First-principles data

the reaction HCN* → CH* + N* on Al/Ru-terminated RuAl(110) / rev-vdW-DF2 (remark: this method missed its lab check) / activation barrier from the adsorbed reactant: 1.43 eV / energy of the transition state relative to the gas-phase reactant: -0.85 eV
SiHCl3* scission to SiCl3* + H* on Si-terminated ZrSi2 (021) (axis convention c < a < b) / RPBE//rev-vdW-DF2 (remark: the reactant is unbound in this method, so this means little) / activation barrier from the adsorbed reactant: 0.38 eV
the reaction CH3OH* → CH2OH* + H* on Rh(100) / rev-vdW-DF2 (remark: this method missed its lab check) / activation barrier from the adsorbed reactant: 0.48 eV / energy of the transition state relative to the gas-phase reactant: -0.19 eV
elementary step SiH2I2* → SiHI2* + H* on RuSi(110) (CsCl structure, Ru/Si termination) precovered with 14.4 Si nm⁻², 0.97 nm² cell / r²SCAN+rVV10//rev-vdW-DF2 (remark: the same calculation in rev-vdW-DF2 missed its lab check on clean surfaces' barriers; the surface itself rearranges) / activation barrier from the adsorbed reactant: 0.67 eV / reverse activation barrier from the separately adsorbed products: 1.18 eV / energy of the transition state relative to the gas-phase reactant: 0.12 eV
surface reaction Al(CH3)2Cl(ads) → Al(CH3)2(ads) + Cl(ads) on IrAl(110) (Al/Ir termination, Al precoverage 3.9 nm⁻²), 1.02 nm² cell / r²SCAN+rVV10//rev-vdW-DF2 (remark: the same calculation in rev-vdW-DF2 missed its lab check on clean surfaces' barriers; it may split as it lands) / activation barrier from the adsorbed reactant: 0.42 eV
AlF2_ads → AlF_ads + F_ads on aluminum-terminated Ni2Al3(10-11) / r²SCAN+rVV10//rev-vdW-DF2 (remark: the same calculation in rev-vdW-DF2 missed its lab check) / activation barrier from the adsorbed reactant: 0.44 eV
the reaction SiH3N(CH3)2* → SiH2N(CH3)2* + H* on Si-terminated tetragonal WSi2(112) precovered with 8.0 Cl per nm², 1.24 nm² cell / optB88-vdW//rev-vdW-DF2 (remark: the same calculation in rev-vdW-DF2 missed its lab check on clean surfaces' barriers; the surface itself rearranges; the layer has a lower arrangement that the search missed; may include a further rebuilding of the surface) / activation barrier from the adsorbed reactant: 1.63 eV
the reaction HCl* → Cl* + H* on Si-terminated NbSi2(10-12) precovered with 13.7 F per nm², 1.53 nm² cell / optB88-vdW//rev-vdW-DF2 (remark: the same calculation in rev-vdW-DF2 missed its lab check on clean surfaces' barriers; the surface itself rearranges; the layer rearranges into a higher form than its reference, and a lower one may exist; may include a further rebuilding of the surface) / activation barrier from the adsorbed reactant: 0.37 eV / reverse activation barrier from the separately adsorbed products: 1.34 eV
reaction Pt(CH3)3(Cp)* → Pt(CH2)(CH3)2(Cp)* + H* on Si-terminated PtSi(011) (axes b < a < c) precovered with 5.7 I per nm², 1.58 nm² cell / optB88-vdW//rev-vdW-DF2 (remark: the same calculation in rev-vdW-DF2 missed its lab check on clean surfaces' barriers; the surface itself rearranges) / activation barrier from the adsorbed reactant: 2.44 eV
H2O* dissociation to OH* + H* on CO/Ir(111) with 7.8 CO species/nm², 1.03 nm² cell / RPBE//rev-vdW-DF2 (remark: the layer rearranges into a higher form than its reference, and a lower one may exist; the reactant is unbound in this method, so this means little) / activation barrier from the adsorbed reactant: 1.02 eV
MoO2I2* dissociation to MoO2I* + I* on CO/Mo(321) with 7.2 CO species/nm², 1.11 nm² cell / rev-vdW-DF2 (remark: this method missed its lab check on clean surfaces' barriers; the layer rearranges into a higher form than its reference, and a lower one may exist; it may split as it lands; the saddle has no imaginary mode on a rigid slab; the surface itself rearranges) / activation barrier from the adsorbed reactant: 0.10 eV
HCOOH* → HCOO* + H* on Ru(10-15) at a p-cymene precoverage of 0.6 nm⁻², 1.69 nm² cell, cymene: p-cymene / rev-vdW-DF2 (remark: this method missed its lab check on clean surfaces' barriers; an adsorbed state may be short-lived; the search may have missed a lower arrangement of the layer) / activation barrier from the adsorbed reactant: 0.53 eV
reaction Mo((CH3)3CN)2(N(CH3)2)2* → Mo(CH3C(CH2)(CH3)N)((CH3)3CN)(N(CH3)2)2* + H* on Mo/Si-terminated tetragonal MoSi2(110) / rev-vdW-DF2 (remark: this method missed its lab check) / activation barrier from the adsorbed reactant: 0.84 eV / energy of the transition state relative to the gas-phase reactant: -2.34 eV
reaction Ni(tmeda)Cl2* → Ni(CH3N(CH3)CH2CHN(CH3)CH3)Cl2* + H* on Ni(111), tmeda: tetramethylethylenediamine / rev-vdW-DF2 (remark: this method missed its lab check; the barrier may be far too high, as the path may not begin at the reactant's lowest pose; it probably has a faster way to split; only an estimate, as no saddle converged) / activation barrier from the adsorbed reactant: 1.50 eV / energy of the transition state relative to the gas-phase reactant: -0.71 eV
AlH(CH3)2Cl* → AlH(CH3)Cl* + CH3* on the Al/Cu-terminated θ-CuAl2(101) surface / RPBE//rev-vdW-DF2 (remark: a bond is so stretched that an adsorbate may be little more than its pieces; the barrier may be far too high, as the path may not begin at the reactant's lowest pose) / activation barrier from the adsorbed reactant: 0.88 eV
splitting of surface-bound Ni(CH2CHCH2)2 into surface-bound Ni(CH2CHCH2)(CH2CHCH) and H on the Al/Ni-terminated (110) face of NiAl already carrying 5.3 C2H5 adsorbates per square nanometer, 0.94 nm² cell / r²SCAN+rVV10//rev-vdW-DF2 (remark: the same calculation in rev-vdW-DF2 missed its lab check on clean surfaces' barriers; the layer has a lower arrangement that the search missed; the layer rearranges into a higher form than its reference, and a lower one may exist) / activation barrier from the adsorbed reactant: 1.48 eV / energy of the transition state relative to the gas-phase reactant: 0.87 eV
reaction Si2Cl6* → 2 SiCl3* on Si-terminated CoSi2(111) precovered with 1.3 iPr-amd per nm², 1.49 nm² cell, iPr-amd: N,N'-diisopropylacetamidinate / RPBE//rev-vdW-DF2 (remark: only an estimate, as no saddle converged; the reactant is unbound in this method, so this means little) / activation barrier from the adsorbed reactant: 3.39 eV
loss of one H atom from adsorbed CH2CHO to the Pt(111) surface, leaving CH2CO* and H* / optB88-vdW//rev-vdW-DF2 (remark: the same calculation in rev-vdW-DF2 missed its lab check) / activation barrier from the adsorbed reactant: 0.38 eV
reaction Al(CH3)* → Al* + CH3* on Al-terminated Al3Ta(110) precovered with 9.3 C per nm², 1.4 nm² cell / RPBE//rev-vdW-DF2 (remark: the surface itself rearranges; the layer rearranges into a lower form than its reference; the layer has a lower arrangement that the search missed; counts from the reactant's rearranged layer; the top may be too high, as its layer is in a higher form than the reactant's; the search may have missed a lower arrangement of the layer; may include a further rebuilding of the surface) / activation barrier from the adsorbed reactant: 0.38 eV
TiI4* → TiI3* + I* over Si-terminated C54-TiSi2(111) in the presence of 5.9 I per nm², 1.36 nm² cell / r²SCAN+rVV10//rev-vdW-DF2 (remark: the same calculation in rev-vdW-DF2 missed its lab check on clean surfaces' barriers; the layer has a lower arrangement that the search missed; the surface itself rearranges; only an estimate, as no saddle converged) / activation barrier from the adsorbed reactant: 2.81 eV / energy of the transition state relative to the gas-phase reactant: 2.20 eV
SiHCH3* decomposition to CH3* and SiH* over the Si-terminated (210) facet of HfSi (lattice parameters ordered b < c < a) / RPBE//rev-vdW-DF2 / activation barrier from the adsorbed reactant: 1.19 eV
the reaction Si3H8* → SiH3SiH2SiH2* + H* on Co/Si-terminated CoSi(100) precovered with 13.7 Si per nm², 1.17 nm² cell / r²SCAN+rVV10//rev-vdW-DF2 (remark: the same calculation in rev-vdW-DF2 missed its lab check on clean surfaces' barriers; the slab's lower magnetic state isn't used) / activation barrier from the adsorbed reactant: 0.69 eV / reverse activation barrier from the separately adsorbed products: 1.80 eV / energy of the transition state relative to the gas-phase reactant: 0.13 eV
reaction AlCpI2* → AlCpI* + I* on Al/Co-terminated CoAl(110) / RPBE//rev-vdW-DF2 (remark: a bond is so stretched that an adsorbate may be little more than its pieces; an adsorbate's ring lies on the surface, and has nearly left its metal; close to its periodic image, so may depend on the cell's size) / activation barrier from the adsorbed reactant: 0.37 eV
reaction Al(CH3CH(CH2)CH3)3* → Al(CH3CH(CH2)CH3)2* + CH3CH(CH2)CH3* on Al/Cu-terminated η2-CuAl(001) (axes b < c < a) / rev-vdW-DF2 (remark: this method missed its lab check; a pose with a barely broken bond is lower) / activation barrier from the adsorbed reactant: 0.19 eV